Computed values

| Formula | Space group | System | Theory | Remark | Result |
|---|---|---|---|---|---|
| Ga8Te4Se3S | P3m1 | - | PBE+D3 | - | computed energy gap between occupied and unoccupied states 0.099 eV |
| Sn3Ge4Si3 | Cm | neutral Ge-on-Si antisite (next to 1 Ge and 3 Si), 30-atom cell | HSE06 | - | computed energy gap between occupied and unoccupied states 0.063 eV |
| BiSb3Se2Te4 | P1 | - | RPBE+D3 | doubtful: the k-points may have missed a band edge, or a crossing of bands | computed energy gap between occupied and unoccupied states 0.138 eV |
| In2CS | P3m1 | neutral S vacancy, 36-atom cell | PBEsol | - | computed energy gap between occupied and unoccupied states 0.050 eV |
| Ga4SeS3 | P3m1 | Ge substituting for Ga (site 2 of 4), 1 in 16 | LDA | doubtful: the moment doesn't fit the electron count, so bands are partly filled on this k-mesh | computed energy gap between occupied and unoccupied states 0.000 eV |
| In4Al2PSb5 | P3m1 | Te substituting for Sb (site 1 of 5), 1 in 15 | r²SCAN | doubtful: the moment doesn't fit the electron count, so bands are partly filled on this k-mesh | computed energy gap between occupied and unoccupied states 0.000 eV |
| Li2CdMn3O8 | R-3m | neutral native manganese interstitial (Mn_{i}), 28-atom cell | PBE0 | - | computed energy gap between occupied and unoccupied states 2.130 eV; net magnetic moment of the simulation cell (spin only) 25 Bohr magnetons; maximum site-projected spin moment 4.195 Bohr magnetons |
| cubic barium tin oxide | Pm-3m | antimony on the tin site (SbSn), 1 in 8 | PBEsol | - | computed energy gap between occupied and unoccupied states 0.000 eV |